Formula & Symmetry & Case & Method & Result \\
\hline
Gd2Co7B3 & No. 191 & - & r2SCAN & density 9.04 g/cm^3; formation energy with respect to competing phases 38 meV/atom; atomization energy per atom 5.26 eV atom⁻¹; density of states at the Fermi level 0.47 per eV per atom \\
Cs2NaFeF6 & No. 225 & - & r²SCAN+U & density 4.59 g/cm^3; formation energy with respect to competing phases -33 meV/atom \\
GaAlSb2 & No. 122 & - & r²SCAN+rVV10 & density 4.90 g/cm^3; formation energy with respect to competing phases 3 meV/atom; atomization energy per atom 3.31 eV atom⁻¹ \\
TiSn2O4 & No. 55 & spin-restricted & r²SCAN+rVV10 & density 5.49 g/cm^3; atomization energy per atom 5.58 eV atom⁻¹ \\
CdZn4Se5 & No. 82 & - & r²SCAN+rVV10 & density 5.43 g/cm^3; formation energy with respect to competing phases 5 meV/atom; atomization energy per atom 2.96 eV atom⁻¹ \\
Hf5N4 & No. 164 & - & r2SCAN & density 13.64 g/cm^3; formation energy with respect to competing phases 20 meV/atom; atomization energy per atom 7.45 eV atom⁻¹; density of states at the Fermi level 0.31 per eV per atom \\
ZrMo7 & No. 123 & - & r2SCAN & density 9.77 g/cm^3; formation energy with respect to competing phases 42 meV/atom; atomization energy per atom 5.64 eV atom⁻¹; density of states at the Fermi level 0.55 per eV per atom \\
HfAg & P4/nmm & - & r2SCAN & density 12.31 g/cm^3; formation energy with respect to competing phases -31 meV/atom; atomization energy per atom 4.73 eV atom⁻¹; density of states at the Fermi level 0.53 per eV per atom \\